Computed values

harmonic transition-state theory on optB88-vdW//rev-vdW-DF2 predicts that the reaction HI* → H* + I* on Al-terminated θ-CuAl2(001) precovered with 13.7 O per nm² (simulation cell of 1.46 nm² in the surface plane) (remark: the same calculation in rev-vdW-DF2 missed its lab check on clean surfaces' barriers; the layer has a lower arrangement that the search missed; the barrier may be far too high, as the path may not begin at the reactant's lowest pose; the saddle has no imaginary mode on a rigid slab; the surface itself rearranges; counts from the reactant's rearranged layer; the top may be too high, as its layer is in a higher form than the reactant's; may include a further rebuilding of the surface; the saddle is mainly another motion than the bond's breaking) has a log10 of the reactive sticking probability at 300 °C, assuming no blocking by the layer of -13.6. harmonic transition-state theory on optB88-vdW//rev-vdW-DF2 predicts that the reaction Al(CH3)3* → Al(CH3)2* + CH3* on Ru(0001) precovered with 13.8 Al per nm² (1.02 nm² cell) (remark: the same calculation in rev-vdW-DF2 missed its lab check on clean surfaces' barriers; the surface itself rearranges; may be too fast, as any rise to the separated fragments isn't counted) has a log10 γ at 300 °C, γ = reaction probability per gas-surface collision of -0.5.